CuAlTe2(110) [I-42d]/BN(110) [F-43m] / r2SCAN+rVV10 / work of separation: 0.346 J/m^2 / shortest nearest-neighbor distance across the interface: 2.05 Å / interface dipole: -0.188 eV
F-43m ZnS(100) on P-3m1 Sm2O2S(01-11) / r2SCAN+rVV10 / work of separation: 0.833 J/m^2 / shortest nearest-neighbor distance across the interface: 1.97 Å / interface dipole: 0.927 eV
Ti(0001)/C-ended Ti3AlC(001) / r2SCAN+rVV10 / work of separation: 4.00 J/m^2 / work of adhesion Wad (at most 2γ_metal): 4.00 J/m^2 / contact angle: 48.4 deg / interface distance d_int: 1.78 Å
SrTiO3(100) [Pm-3m]/HfO2(001) [P42/nmc] / r2SCAN+rVV10 / work of separation: 1.72 J/m^2 / shortest nearest-neighbor distance across the interface: 1.93 Å / interface dipole: -0.958 eV